{"formula": "the reaction NH3* + I* → NH2* + HI* on Si-terminated IrSi(011) (axes b < a < c)", "xc": "harmonic transition-state theory on optB88-vdW//rev-vdW-DF2", "remark": "the same calculation in rev-vdW-DF2 missed its lab check on barriers", "common logarithm of the rate constant of the forward reaction in s⁻¹ per site, at 200 °C and unit coverages": -0.7, "common logarithm of the rate constant of the forward reaction in s⁻¹ per site, at 300 °C and unit coverages": 1.8, "common logarithm of the rate constant of the forward reaction in s⁻¹ per site, at 400 °C and unit coverages": 3.5, "300 °C reverse rate constant per site at unit coverages, log10(k/s⁻¹)": 10.9}